First-principles data

compound & symmetry & theory & density of states at the Fermi level [per eV per atom] \\
\hline
La2PdZn3Ge4 & P-4m2 & r2SCAN & 0.30 \\
triclinic CoIn2La6Pt & P-1 & r2SCAN & 0.74 \\
tetragonal Nb4VW5 & P4/mmm & r2SCAN & 0.66 \\
rhombohedral C2Ti2Zr & R-3m & r2SCAN & 0.58 \\